First-principles data

| Compound | Symmetry | Functional | E_f [eV/atom] |
|---|---|---|---|
| LiMnF4 | P21/c | r2SCAN+rVV10 | -3.01 |
| Ga6 Pt7 Y4 | Im3̄m, #229 | r2SCAN | -1.13 |